DFT results

F-terminated amorphous Al2O3 (7.2 F nm⁻²), F atom (bonded to Mo; F-Mo 1.82 Å; one of 4 alike) of intact adsorbed MoF6, θ = 0.90 nm⁻²; PBEsol ΔSCF on r2SCAN+rVV10 geometries (remark: its lab check passed, but had no case like this; one small patch, and a learned potential made the glass; the surface is metastable, as it has a lower form; at best metastable, as a reacted form is lower; less sure, as electrons probably drifted into a level that the hole pulls down); core-level F 1s binding energy (from the vacuum level of the adsorbate-free surface, calibrated to one measured line): 692.86 eV
amorphous InGaZnO4 (cooled at 3 K/ps), O atom (neighbours Ga at 1.87 Å (which has 4 O), Zn at 1.99 Å (4 O), In at 2.04 Å (5 O)), defect-free, quenched sample 2; DFT (r2SCAN) (remark: not checked against measurements; a learned potential made the glass); initial-state O 1s binding-energy shift (relative to its element's mean in the defect-free film): 0.12 eV
scandium trialuminide (Pm-3m, No. 221), γ-line for a rigid shift of 1/6[11-2] on the (111) plane, interlayer gap 2.29 Å at the cut, pre-compressed by 3% along the slip-plane normal, stress held constant and its work counted; LDA on r2SCAN geometries (remark: not checked against measurements); unstable stacking fault energy (relaxed only along the normal): 747 mJ/m²; fault energy after the whole slip (relaxed only along the normal): 704 mJ/m²
clean Ru(0001) surface, reaction Ru(tmm)(CO)3 → Ru(tmm)(CO)2* + CO* (Ru(tmm)(CO)3 = tricarbonyl(trimethylenemethane)ruthenium) at a full inhibitor layer of (dimethylamino)trimethylsilane (bound by SiMe3(NMe2) → SiC5H14N* + ½ H2; 1.9 per nm²), surface cell area 1.57 nm², p = 10 Pa; transition-state theory on rev-vdW-DF2//r2SCAN+rVV10 (remark: not checked against measurements; from a constrained structure, not a true saddle; the inhibitors move aside, over an unknown barrier; the top may be a constrained point on the way into the layer; with estimated vibrations); log10 of the net rate per site in s⁻¹, ignoring competing reactions (150 °C): -14.7; log10 of the net rate per site in s⁻¹, ignoring competing reactions (250 °C): -12.2; log10 of the net rate per site in s⁻¹, ignoring competing reactions (350 °C): -10.5
Mo(110) with adsorbed MoCl4; RPBE//rev-vdW-DF2 (remark: the same calculation in rev-vdW-DF2 missed its lab check; some starts fell apart, so it may be short-lived); adsorption energy (negative if bound): -3.59 eV; formation energy (against Mo(s), HCl(g) and H2(g)): -4.28 eV
SiCl2F2(ads) → SiClF2(ads) + Cl(ads) on Si-terminated tetragonal WSi2(112); RPBE//rev-vdW-DF2 (remark: the saddle is mainly another motion than the bond's breaking); energy of the transition state relative to the gas-phase reactant: 0.84 eV
α-quartz SiO2(0001) surface with a geminal silanol density of 9.7 nm⁻², ordered monolayer of the aminosilane C16H34F3NSi (O-H* + R-SiMe2(NMe2) → O-SiMe2R* + HNMe2, R = 12,12,12-trifluorododecyl), 2-molecule cell, 2.44 molecules/nm²; rev-vdW-DF2 (remark: this kind of calculation missed its lab check; such changes were mostly too negative); change in work function on coating (the step in the vacuum level, with no band bending): 0.02 eV
reactant complex of the gas-phase reaction Ru(cyclo[CHCHCHCHN])(EtCp) + Si(OH)(NH2)3 → Ru(cyclo[CHCHCHCHN])(OSi(NH2)3) + EtCpH, singlet; second reactant: a molecular model of a silanol on nitride; surface modeled: silicon nitride; EtCpH: 1-ethylcyclopentadiene; PW6B95-D3(BJ)//ωB97X-D3(BJ) (remark: not checked against measurements); enthalpy at 298 K relative to the separated reactants: -35.7 kJ/mol